Calculated properties

N_S + N_S (top–bottom nearest neighbors) in WS₂ (2H, free-standing monolayer) was studied in hybrid DFT (HSE06) (remark: not checked against measurements), where its E_f (q = 0) relative to N₂ gas and α-S equals 3.85 eV. Within rev-vdW-DF2, free-standing 2H-MoSe₂ monolayer with an Mo interstitial inside the layer (remark: the same atoms are lower as another defect; not checked against measurements) is found to have an E_f(q = 0), μ_Mo = μ(bcc Mo) of 4.59 eV, a defect formation energy in the neutral charge state, Mo-rich limit of 4.59 eV and a defect formation energy in the neutral charge state, Se-rich limit of 6.43 eV. the Re-on-W substitutional defect in suspended monolayer 2H-WSe₂ subjected to 2% equibiaxial tension was studied in rev-vdW-DF2 (remark: a lower bound, as the guest's own compounds aren't counted; not checked against measurements), where its W-rich formation energy for charge state q = 0, with rhenium supplied from its hcp metal equals 1.48 eV and its Se-rich formation energy for charge state q = 0, with rhenium supplied from its hcp metal equals 0.03 eV. a vacancy of Mo beside a vacancy of S in free-standing monolayer 2H-MoS2 was studied in hybrid DFT (HSE06) (remark: not checked against measurements), where its neutral defect formation energy referenced to bcc Mo and α-S equals 8.79 eV, its defect formation energy in the neutral charge state, Mo-rich limit equals 7.33 eV and its defect formation energy in the neutral charge state, S-rich limit equals 5.87 eV. Sb on B's site beside a vacancy of N in free-standing monolayer h-BN was studied in r2SCAN+rVV10 (remark: depends on the cell's size; a lower bound, as the guest's own compounds aren't counted; not checked against measurements), where its uncharged-defect formation energy (B-rich, μ_Sb from solid Sb) equals 6.35 eV and its uncharged-defect formation energy (N-rich, μ_Sb from solid Sb) equals 6.35 eV. Se-site S in free-standing GaSe single layer was studied in rev-vdW-DF2 (remark: a lower bound, as the guest's own compounds aren't counted; not checked against measurements), where its neutral-state formation energy at Ga-rich chemical potentials, with alpha-phase sulfur as the S source equals -1.26 eV and its neutral-state formation energy at Se-rich chemical potentials, with alpha-phase sulfur as the S source equals -0.20 eV. Within hybrid DFT (HSE06), Zr_Mo in free-standing monolayer 2H-MoTe₂ (remark: a lower bound, as the guest's own compounds aren't counted; not checked against measurements) is found to have a Mo-rich formation energy for charge state q = 0, with zirconium supplied from its hcp metal of -1.03 eV and a Te-rich formation energy for charge state q = 0, with zirconium supplied from its hcp metal of -2.03 eV. Bi adatom on freestanding monolayer 1T-SnSe₂ was studied in r2SCAN+rVV10 (remark: depends on the cell's size; not checked against measurements), where its E^f[X^0] with μ_Bi fixed at bulk elemental Bi equals 0.82 eV. vanadium on W's site in free-standing monolayer WSSe (Janus 2H) was studied in r2SCAN+rVV10 (remark: not checked against measurements), where its neutral formation energy with elemental references body-centred cubic vanadium and tungsten equals -0.18 eV. Within rev-vdW-DF2, Ni interstitial within a freestanding 1T-PtSe₂ monolayer (remark: not checked against measurements) is found to have a defect formation energy in the neutral charge state, with the Ni chemical potential set by fcc Ni of 2.23 eV. Within r2SCAN+rVV10, Se-site Br in free-standing InSe single layer (remark: depends on the cell's size; not checked against measurements) is found to have an E_form of the neutral defect relative to elemental solid Br and solid Se of 1.10 eV. Within r2SCAN+rVV10, Ga on Ge's site in free-standing monolayer GeS (puckered) (remark: a lower bound, as the guest's own compounds aren't counted; not checked against measurements) is found to have an uncharged-defect formation energy (Ge-rich, μ_Ga from solid Ga) of 0.08 eV and an uncharged-defect formation energy (S-rich, μ_Ga from solid Ga) of -0.24 eV. Sn interstitial within a freestanding 1T-SnS₂ monolayer was studied in r2SCAN+rVV10 (remark: the same atoms are lower as another defect; not checked against measurements), where its neutral formation energy referenced to α-Sn equals 2.27 eV, its defect formation energy in the neutral charge state, Sn-rich limit equals 2.27 eV and its defect formation energy in the neutral charge state, S-rich limit equals 3.65 eV. Within hybrid DFT (HSE06), Ir on Pd's site in free-standing monolayer PdS2 (pentagonal) (remark: a hybrid suits the metal reservoir poorly; not checked against measurements) is found to have a formation energy when neutral (from fcc Ir and fcc Pd) of 1.11 eV. Within rev-vdW-DF2, C_Se defect in a free-standing 1T-HfSe₂ monolayer (remark: depends on the cell's size; a carrier spreads over the cell; a lower bound, as the guest's own compounds aren't counted; not checked against measurements) is found to have a formation energy for q = 0, Hf-rich, with μ_C set by graphite of 1.79 eV and a formation energy for q = 0, Se-rich, with μ_C set by graphite of 3.70 eV. Within r2SCAN+rVV10, Au/β-antimonene (adatom on a free-standing monolayer) (remark: depends on the cell's size; not checked against measurements) is found to have a defect formation energy in the neutral charge state, with the Au chemical potential set by fcc Au of 1.61 eV.